First-principles data

## Au7Pd4Y (P-1, triclinic)
r2SCAN results
density of states at the Fermi energy: 0.32 per eV per atom

## RhNi3Se4 (P-43m, cubic)
r2SCAN results
density of states at the Fermi energy: 0.75 per eV per atom